Calculated properties

We ran r2SCAN meta-GGA on a scandium substitutional on silicon neighboring antisite silicon on the carbon sublattice (ScSi–SiC) in 4H-silicon carbide (4H polytype, charge +4, Cs symmetry, atom: the defect's Si, with 4 C, 1 Sc and 3 Si as neighbours) (remark: further local modes may be missing) and found that its ω$_{E}$ (stiffest axis, all other atoms clamped) is 574 cm-1, its Einstein wavenumber along the intermediate principal axis (all other atoms fixed) is 538 cm-1 and its Einstein wavenumber along the softest principal axis (all other atoms fixed) is 475 cm-1.